Simulation summary

With r²SCAN, we obtain for HPaRu<sub>3</sub> (Pm-3m) an average Bader volume per Pa atom of 17.1 Å3, an average Bader volume per Ru atom of 15.5 Å3 and an average Bader volume per H atom of 2.9 Å3.
Calculations on AlSn<sub>3</sub>Zr<sub>5</sub> (P6<sub>3</sub>/mcm) with r²SCAN yield an average Bader volume per Zr atom of 17.3 Å3, an average Bader volume per Al atom of 20.1 Å3 and an average Bader volume per Sn atom of 29.1 Å3.
With r²SCAN, we obtain for AmCs<sub>4</sub>O<sub>4</sub> (C2/m) an average Bader volume per Cs atom of 35.8 Å3, an average Bader volume per Am atom of 17.1 Å3 and an average Bader volume per O atom of 16.2 Å3.
With r²SCAN, we obtain for Au<sub>4</sub>Ga<sub>4</sub>Mg<sub>3</sub> (Immm) an average Bader volume per Mg atom of 6.6 Å3, an average Bader volume per Au atom of 29.2 Å3 and an average Bader volume per Ga atom of 16.1 Å3.
With r²SCAN, we obtain for BaV2P2 (I4/mmm) an average Bader volume per Ba atom of 25.5 Å3, an average Bader volume per V atom of 11.8 Å3 and an average Bader volume per P atom of 26.0 Å3.
Calculations on CuS<sub>2</sub>Sc<sub>6</sub>Se<sub>3</sub> (C2/m) with r²SCAN yield an average Bader volume per Cu atom of 26.7 Å3, an average Bader volume per Sc atom of 11.3 Å3, an average Bader volume per Se atom of 28.8 Å3 and an average Bader volume per S atom of 25.5 Å3.
Calculations on La3Co3In (Cmcm) with r²SCAN yield an average Bader volume per La atom of 24.5 Å3, an average Bader volume per Co atom of 20.4 Å3 and an average Bader volume per In atom of 27.1 Å3.
Calculations on MnOs<sub>3</sub>Zr<sub>2</sub> (R-3m) with r²SCAN yield an average Bader volume per Zr atom of 13.4 Å3, an average Bader volume per Mn atom of 11.6 Å3 and an average Bader volume per Os atom of 20.1 Å3.
Calculations on La<sub>4</sub>PdSn (P2<sub>1</sub>/m) with r²SCAN yield an average Bader volume per La atom of 27.7 Å3, an average Bader volume per Pd atom of 33.1 Å3 and an average Bader volume per Sn atom of 40.6 Å3.
Calculations on Li2TlMnCl8 (P-1) with r²SCAN+U yield an average Bader volume per Li atom of 3.9 Å3, an average Bader volume per Tl atom of 18.0 Å3, an average Bader volume per Mn atom of 9.8 Å3 and an average Bader volume per Cl atom of 30.8 Å3.
Calculations on CoGa<sub>3</sub>Hf<sub>3</sub> (C2/m) with r²SCAN yield an average Bader volume per Hf atom of 15.4 Å3, an average Bader volume per Co atom of 16.1 Å3 and an average Bader volume per Ga atom of 19.4 Å3.
With r²SCAN+rVV10, we obtain for Br<sub>5</sub>NaSrTl<sub>2</sub> (Cmc2<sub>1</sub>) an average Bader volume per Na atom of 9.8 Å3, an average Bader volume per Tl atom of 32.6 Å3, an average Bader volume per Sr atom of 19.5 Å3 and an average Bader volume per Br atom of 40.5 Å3.
Calculations on CuPO4 (Cc) with r²SCAN+rVV10 yield an average Bader volume per Cu atom of 8.9 Å3, an average Bader volume per P atom of 2.8 Å3 and an average Bader volume per O atom of 14.2 Å3.
Calculations on GaLi<sub>3</sub>Rb<sub>2</sub>S<sub>4</sub> (Ibam) with r²SCAN yield an average Bader volume per Rb atom of 28.0 Å3, an average Bader volume per Li atom of 3.5 Å3, an average Bader volume per Ga atom of 12.4 Å3 and an average Bader volume per S atom of 35.8 Å3.
With r²SCAN+rVV10, we obtain for Au<sub>2</sub>Bi<sub>5</sub>Sr<sub>5</sub> (C2/m) an average Bader volume per Sr atom of 21.2 Å3, an average Bader volume per Au atom of 30.8 Å3 and an average Bader volume per Bi atom of 44.8 Å3.
Calculations on Mo<sub>2</sub>O<sub>8</sub>PbSr (I-4m2) with r²SCAN yield an average Bader volume per Sr atom of 16.8 Å3, an average Bader volume per Pb atom of 20.6 Å3, an average Bader volume per Mo atom of 11.2 Å3 and an average Bader volume per O atom of 18.0 Å3.
With r²SCAN, we obtain for LiPbPd (P6<sub>3</sub>/mmc) an average Bader volume per Li atom of 3.9 Å3, an average Bader volume per Pd atom of 24.8 Å3 and an average Bader volume per Pb atom of 27.6 Å3.
With r²SCAN+rVV10, we obtain for CdILiTe (R3m) an average Bader volume per Li atom of 4.2 Å3, an average Bader volume per Cd atom of 24.6 Å3, an average Bader volume per Te atom of 48.9 Å3 and an average Bader volume per I atom of 57.3 Å3.
With r²SCAN, we obtain for As<sub>4</sub>HfMgSc<sub>2</sub> (P2/m) an average Bader volume per Sc atom of 11.1 Å3, an average Bader volume per Mg atom of 6.0 Å3, an average Bader volume per Hf atom of 14.1 Å3 and an average Bader volume per As atom of 30.3 Å3.
With r²SCAN, we obtain for Al<sub>4</sub>Ga<sub>3</sub> (Immm) an average Bader volume per Ga atom of 19.1 Å3 and an average Bader volume per Al atom of 14.4 Å3.
With r²SCAN, we obtain for AuCo<sub>2</sub>Y<sub>6</sub> (Immm) an average Bader volume per Y atom of 21.2 Å3, an average Bader volume per Co atom of 26.1 Å3 and an average Bader volume per Au atom of 42.2 Å3.
Calculations on Rb2KSnBr5 (Cmc21) with r²SCAN+rVV10 yield an average Bader volume per Rb atom of 29.9 Å3, an average Bader volume per K atom of 22.8 Å3, an average Bader volume per Sn atom of 23.5 Å3 and an average Bader volume per Br atom of 41.7 Å3.
Calculations on GaO<sub>4</sub>P (R-3) with r²SCAN yield an average Bader volume per Ga atom of 8.7 Å3, an average Bader volume per P atom of 2.7 Å3 and an average Bader volume per O atom of 17.7 Å3.
With r²SCAN+U, we obtain for BaCaCrF<sub>7</sub> (P2/c) an average Bader volume per Ba atom of 23.6 Å3, an average Bader volume per Ca atom of 11.3 Å3, an average Bader volume per Cr atom of 7.4 Å3 and an average Bader volume per F atom of 13.9 Å3.
Calculations on B<sub>4</sub>MoNi<sub>2</sub> (Immm) with r²SCAN yield an average Bader volume per Mo atom of 11.0 Å3, an average Bader volume per Ni atom of 9.3 Å3 and an average Bader volume per B atom of 7.2 Å3.
Calculations on AlO<sub>4</sub>P-31 (R-3) with r²SCAN yield an average Bader volume per Al atom of 3.5 Å3, an average Bader volume per P atom of 2.7 Å3 and an average Bader volume per O atom of 18.7 Å3.
Calculations on C8H5F3N2 (P32) with r²SCAN+rVV10 yield an average Bader volume per C atom of 9.5 Å3, an average Bader volume per H atom of 5.9 Å3, an average Bader volume per N atom of 14.3 Å3 and an average Bader volume per F atom of 14.9 Å3.
With r²SCAN, we obtain for InTi<sub>8</sub> (I4/mmm) an average Bader volume per Ti atom of 16.4 Å3 and an average Bader volume per In atom of 27.6 Å3.
Calculations on AcH<sub>6</sub>NaRu (P3m1) with r²SCAN yield an average Bader volume per Na atom of 9.0 Å3, an average Bader volume per Ac atom of 24.3 Å3, an average Bader volume per Ru atom of 17.4 Å3 and an average Bader volume per H atom of 8.3 Å3.
With r²SCAN+rVV10, we obtain for As<sub>2</sub>F<sub>7</sub>K (P2<sub>1</sub>/c) an average Bader volume per K atom of 18.1 Å3, an average Bader volume per As atom of 14.7 Å3 and an average Bader volume per F atom of 15.0 Å3.
With r²SCAN+rVV10, we obtain for PoSe<sub>2</sub>Y<sub>2</sub> (Immm) an average Bader volume per Y atom of 15.8 Å3, an average Bader volume per Po atom of 55.1 Å3 and an average Bader volume per Se atom of 38.0 Å3.
Calculations on Ni<sub>2</sub>RuSc<sub>6</sub> (Immm) with r²SCAN yield an average Bader volume per Sc atom of 13.7 Å3, an average Bader volume per Ni atom of 23.2 Å3 and an average Bader volume per Ru atom of 36.1 Å3.